Simulation summary

## atomic F adsorbed on bare Ge(111), with adatoms and rest atoms (2×2), θ = 0.60 nm⁻²
r2SCAN+rVV10 results
remark: the gap nearly closes, so it's sensitive to the cell and method
minimum F-Ge distance between adsorbate F and surface Ge: 1.77 angstrom